Computed values

Nb<sub>2</sub>TaMo<sub>2</sub>W<sub>4</sub> (space group C2/m, No. 12) / r²SCAN / ρ: 14.54 g/cc / mean nearest-neighbor separation: 2.751 Å / unit cell dimension a: 13.18 Å / b-axis lattice constant: 4.527 Å / c: 5.316 Å / ∠(a, c) of the conventional cell: 111.2 °
MoSiGe (space group P3<sub>2</sub>12, No. 153) / r²SCAN / ρ: 7.684 g/cc / mean nearest-neighbor separation: 2.601 Å / unit cell dimension a: 4.695 Å / c: 6.679 Å / average distance from Si to its 10 nearest neighbors: 2.667 Å / average distance from Ge to its 10 nearest neighbors: 2.670 Å
Pd<sub>3</sub>Pt<sub>3</sub>AlIn (space group C2/m, No. 12) / r²SCAN / ρ: 14.14 g/cc / mean nearest-neighbor separation: 2.778 Å / unit cell dimension a: 7.882 Å / b-axis lattice constant: 7.897 Å / c: 5.556 Å / ∠(a, c) of the conventional cell: 134.7 °
ordered Mg<sub>0.2</sub>Cd<sub>0.8</sub>S<sub>0.6</sub>Te<sub>0.1</sub>Se<sub>0.3</sub> (space group Pm, No. 6) / HSE / ρ: 4.630 g/cc / mean nearest-neighbor separation: 2.563 Å / unit cell dimension a: 7.346 Å / b-axis lattice constant: 4.242 Å / c: 17.49 Å / ∠(a, c) of the conventional cell: 98.00 °
ordered MoS<sub>0.5</sub>Te<sub>0.75</sub>Se<sub>0.75</sub> (space group Pm, No. 6) / r²SCAN+rVV10 / ρ: 6.799 g/cc / mean nearest-neighbor separation: 2.518 Å / unit cell dimension a: 5.812 Å / b-axis lattice constant: 3.357 Å / c: 13.37 Å / ∠(a, c) of the conventional cell: 90.62 °
Au<sub>2</sub>Ag<sub>7</sub>PdSn<sub>2</sub> (space group Cm, No. 8) / GGA-PBEsol / ρ: 11.84 g/cc / mean nearest-neighbor separation: 2.842 Å / unit cell dimension a: 6.136 Å / b-axis lattice constant: 9.255 Å / c: 7.536 Å / ∠(a, c) of the conventional cell: 101.9 °
V<sub>12</sub>Co<sub>3</sub>Pd (space group Fm-3, No. 202) / r²SCAN / ρ: 7.325 g/cc / mean nearest-neighbor separation: 2.383 Å / unit cell dimension a: 9.326 Å / average distance from Co to its 12 nearest neighbors: 2.590 Å / average distance from Pd to its 12 nearest neighbors: 2.657 Å
Sc<sub>6</sub>Bi<sub>3</sub>TeS<sub>2</sub> (space group C2/m, No. 12) / r²SCAN / ρ: 6.433 g/cc / mean nearest-neighbor separation: 2.750 Å / unit cell dimension a: 6.972 Å / b-axis lattice constant: 12.05 Å / c: 7.084 Å / ∠(a, c) of the conventional cell: 109.2 °
PbCd<sub>2</sub>Sn<sub>2</sub>Te<sub>5</sub> (space group Cm, No. 8) / r²SCAN / ρ: 6.984 g/cc / mean nearest-neighbor separation: 3.057 Å / unit cell dimension a: 14.00 Å / b-axis lattice constant: 6.335 Å / c: 9.875 Å / ∠(a, c) of the conventional cell: 134.8 °
Tl<sub>3</sub>AsSe<sub>2</sub>S (space group Cm, No. 8) / r²SCAN / ρ: 7.089 g/cc / mean nearest-neighbor separation: 2.647 Å / unit cell dimension a: 7.540 Å / b-axis lattice constant: 9.904 Å / c: 6.245 Å / ∠(a, c) of the conventional cell: 118.1 °
HfZrNi<sub>2</sub>GaSb (space group Fdd2, No. 43) / HSE / ρ: 9.065 g/cc / mean nearest-neighbor separation: 2.546 Å / unit cell dimension a: 8.433 Å / b-axis lattice constant: 8.438 Å / c: 11.91 Å / average distance from Zr to its 10 nearest neighbors: 2.826 Å
Zr<sub>12</sub>ON<sub>3</sub> (space group P312, No. 149) / r²SCAN / ρ: 6.540 g/cc / mean nearest-neighbor separation: 2.271 Å / unit cell dimension a: 5.712 Å / c: 10.36 Å / average distance from O to its 6 nearest neighbors: 2.295 Å / average distance from N to its 6 nearest neighbors: 2.270 Å
AlInCu (space group Ima2, No. 46) / r²SCAN / ρ: 6.681 g/cc / mean nearest-neighbor separation: 2.626 Å / unit cell dimension a: 5.118 Å / b-axis lattice constant: 6.379 Å / c: 6.253 Å / average distance from Al to its 15 nearest neighbors: 3.074 Å
Na<sub>2</sub>LiTeF (space group P4/mmm, No. 123) / GGA-PBEsol / ρ: 3.553 g/cc / mean nearest-neighbor separation: 2.437 Å / average distance from Na to its 2 nearest neighbors: 2.303 Å / average distance from Li to its 2 nearest neighbors: 2.198 Å
ordered LiGaSTe<sub>0.75</sub>Se<sub>0.25</sub> (space group P1, No. 1) / HSE / ρ: 3.900 g/cc / mean nearest-neighbor separation: 2.401 Å / unit cell dimension a: 6.844 Å / b-axis lattice constant: 6.907 Å / c: 8.363 Å / average distance from Te to its 4 nearest neighbors: 2.677 Å
ordered In<sub>0.5</sub>Al<sub>0.5</sub>Se (space group Pmn2<sub>1</sub>, No. 31) / GGA-PBEsol / ρ: 5.236 g/cc / mean nearest-neighbor separation: 2.504 Å / unit cell dimension a: 3.950 Å / b-axis lattice constant: 4.500 Å / c: 10.70 Å / average distance from Al to its 4 nearest neighbors: 2.522 Å
ordered Mg<sub>0.25</sub>Cd<sub>0.25</sub>Zn<sub>0.5</sub>Se<sub>0.25</sub>S<sub>0.75</sub> (space group Cm, No. 8) / GGA-PBEsol / ρ: 4.143 g/cc / mean nearest-neighbor separation: 2.391 Å / unit cell dimension a: 26.27 Å / b-axis lattice constant: 3.959 Å / c: 6.851 Å / ∠(a, c) of the conventional cell: 95.00 °
Co3NiSe7S (space group Cm) / r²SCAN+rVV10 / ρ: 6.483 g/cc / mean nearest-neighbor separation: 2.312 Å / unit cell dimension a: 10.12 Å / b-axis lattice constant: 6.919 Å / c: 7.837 Å / ∠(a, c) of the conventional cell: 130.0 °
In<sub>2</sub>NSb (space group Pmc2<sub>1</sub>, No. 26) / r²SCAN / ρ: 6.356 g/cc / mean nearest-neighbor separation: 2.358 Å / unit cell dimension a: 4.005 Å / b-axis lattice constant: 7.158 Å / c: 6.660 Å / average distance from N to its 4 nearest neighbors: 2.228 Å
Fe8InGaAl6 (space group Fmmm) / GGA-PBEsol / ρ: 6.878 g/cc / mean nearest-neighbor separation: 2.465 Å / unit cell dimension a: 5.765 Å / b-axis lattice constant: 8.159 Å / c: 16.28 Å / average distance from Ga to its 8 nearest neighbors: 2.493 Å
Fe<sub>13</sub>Sn<sub>3</sub> (space group Pm-3m, No. 221) / r²SCAN / ρ: 8.433 g/cc / mean nearest-neighbor separation: 2.511 Å / unit cell dimension a: 5.973 Å / average distance from Sn to its 8 nearest neighbors: 2.642 Å
ordered Hg<sub>0.2</sub>Mg<sub>0.7</sub>Zn<sub>0.1</sub>Se<sub>0.2</sub>Te<sub>0.8</sub> (space group Cm, No. 8) / GGA-PBEsol / ρ: 4.769 g/cc / mean nearest-neighbor separation: 2.696 Å / unit cell dimension a: 36.48 Å / b-axis lattice constant: 4.477 Å / c: 7.760 Å / ∠(a, c) of the conventional cell: 94.06 °
ordered Zn<sub>0.25</sub>Cd<sub>0.75</sub>Te (space group P1, No. 1) / GGA-PBEsol / ρ: 4.931 g/cc / mean nearest-neighbor separation: 2.695 Å / unit cell dimension a: 8.571 Å / b-axis lattice constant: 8.587 Å / c: 8.977 Å / average distance from Zn to its 4 nearest neighbors: 2.666 Å
CoRh<sub>2</sub>Se<sub>2</sub>S<sub>2</sub> (space group Imma, No. 74) / r²SCAN / ρ: 6.755 g/cc / mean nearest-neighbor separation: 2.240 Å / unit cell dimension a: 6.925 Å / b-axis lattice constant: 7.009 Å / c: 9.862 Å / average distance from S to its 4 nearest neighbors: 2.332 Å